Computed values

Calculations on the (100) surface of ZrNiGe (Pnma) (6.5 Å film) with HSE yield a density of electronic states g(E) within roughly 0.2 eV on either side of the Fermi level of 0.383 states/eV per atom.

Calculations on a Fe₂MnB(110) slab (I4̄, no. 82) (11.8-Å-thick slab) with GGA-PBEsol (remark: doubtful) yield a density of electronic states g(E) within roughly 0.2 eV on either side of the Fermi level of 1.059 states/eV per atom, an electron spin polarization in an energy window around E_F of 6.26 % and a max. atomic spin moment m_s of 2.750 Bohr magnetons.

With HSE, we obtain for a thin film exposing the (100) face of Ga₂Pt₂Ca (about 8 Å thick, orientation given in the ordered crystal's axes, with strontium in place of the outermost calcium) (remark: doubtful) a density of electronic states g(E) within roughly 0.2 eV on either side of the Fermi level of 0.374 states/eV per atom.

With r2SCAN+rVV10, we obtain for a MnNb₈(100) slab (I4/mmm, no. 139) (19.3-Å-thick slab) a density of electronic states g(E) within roughly 0.2 eV on either side of the Fermi level of 1.030 states/eV per atom.

With r²SCAN, we obtain for a SnPd₆Mg₅(001) slab (P2/m, no. 10) (19.9-Å-thick slab) a density of electronic states g(E) within roughly 0.2 eV on either side of the Fermi level of 0.397 states/eV per atom.

Calculations on a thin film exposing the (001) face of SnHf₂ (t ≈ 14 Å, outermost Hf atoms replaced with Zr) with r²SCAN yield a density of electronic states g(E) within roughly 0.2 eV on either side of the Fermi level of 1.321 states/eV per atom.

With HSE, we obtain for a GaAg₂PdF₆(110) slab (P1̄, no. 2) (6.5-Å-thick slab) a density of electronic states g(E) within roughly 0.2 eV on either side of the Fermi level of 0.254 states/eV per atom.

Calculations on a thin film exposing the (100) face of Rh₂Ge (t ≈ 11 Å, outermost Rh atoms replaced with Co) with GGA-PBEsol yield a density of electronic states g(E) within roughly 0.2 eV on either side of the Fermi level of 0.949 states/eV per atom, an electron spin polarization in an energy window around E_F of -29.57 % and a max. atomic spin moment m_s of 1.564 Bohr magnetons.

Calculations on BaAgCuSb2 (P4/nmm) with HSE yield a density of electronic states g(E) within roughly 0.2 eV on either side of the Fermi level of 0.317 states/eV per atom.

With HSE, we obtain for a Hf₄GePN₂(112̄0) slab (P6̄m2, no. 187) (6.6-Å-thick slab) a density of electronic states g(E) within roughly 0.2 eV on either side of the Fermi level of 0.444 states/eV per atom.

Calculations on a Zn₂Pd₅Si(100) slab (Pbam, no. 55) (13.4-Å-thick slab) with HSE yield a density of electronic states g(E) within roughly 0.2 eV on either side of the Fermi level of 0.246 states/eV per atom.

Calculations on a Bi₂In₆Au(100) slab (P2/m, no. 10) (13.4-Å-thick slab) with MS1 yield a density of electronic states g(E) within roughly 0.2 eV on either side of the Fermi level of 0.429 states/eV per atom.